When Sc₂ZrS₄ in C2/m is calculated with DFT-r2SCAN, the solar absorptivity of a planar surface is 57 %, the LSPR quality factor −ε′/ε″ (λ = 633 nm) is 0.00, the spectral reflectance at 633 nm is 20 %, the daylight transmittance at a film thickness of 10 nm is 80 %, the polarised reflectance contrast ΔR at 633 nm is 34 points and the avg. imaginary dielectric constant from band-to-band transitions (800–2500 nm) is 5.9.

When Y2AlSi2 in Immm is calculated with PBEsol, Reuss's bound at 300 K, the bulk modulus in the Reuss approximation at 300 K calculated with the PBEsol functional is 89.5 GPa.

We ran DFT-PBEsol on Ca₄ZrPt₂Ag₂ in I4/mmm and found that its volume is 23.4 Å3/atom.

We ran DFT-r2SCAN on C16 Zr₂Ni in I4/mcm and found that its photon-energy span of the hyperbolic band is 0.00 eV, its C* (CIE L*C*h) is 8, its lightness index L* is 83, its a* is -1, its CIE 1976 colour parameter b* is 7 and its minimum plasma energy over polarizations is 2.67 eV.

We ran r2SCAN, for one domain at 0 K on KIO₃ in R3c and found that its magnitude of d_33 along [001] is 73.3 pC/N.

When Zr₂SnN in P6₃/mmc (wavelength: 633, thickness: 10) is calculated with r2SCAN+rVV10, the minimum plasma energy over polarizations is 3.47 eV, the spectral reflectance at 633 nm is 50 %, the LSPR quality factor −ε′/ε″ (λ = 633 nm) is 0.00, the lightness index L* is 78, the a* is -1 and the CIE 1976 colour parameter b* is -4.

We ran DFT-PBEsol on TbAsO4 in I41/amd and found that its ε_inf is 3.64, its lowest zone-center optical phonon frequency is 85 cm^-1 and its highest zone-centre vibrational frequency including the LO shift is 907 cm^-1.

When Zr₂SiSb₃ in P2₁/m is calculated with DFT-PBEsol, the lowest plasma frequency ω_p along any direction is 1.25 eV, the ω_p (maximum over directions) is 3.62 eV, the RMS Fermi velocity v_F,rms is 5.00 10⁵ m/s, the resistivity–MFP product is 31.4 10⁻¹⁶ Ω m², the product of bulk resistivity and mean free path along the most favourable axis is 20.2 10⁻¹⁶ Ω m² and the resistivity–mean free path product along the least favorable axis is 133.8 10⁻¹⁶ Ω m².

When Sc₃BC in R3̄m is calculated with DFT-r2SCAN, the E_form is -0.59 eV/atom.

When Li2HgSCl2 in Cmc21 is calculated with r2SCAN+rVV10, for one domain at 0 K, the magnitude of d_33 along [001] is 9.8 pC/N.

We ran PBE0 on ordered Hf₁.₂₅Ti₀.₇₅GeO₆ in C2 and found that its E_form is -2.88 eV/atom.

When Ba₃Nb₆Si₄O₂₆ in P31m is calculated with DFT-r2SCAN, the mass per unit volume is 4.51 g/cc, the decomposition energy (negative if stable) is -17 meV atom⁻¹ and the cohesive energy E_c is 6.63 eV/atom.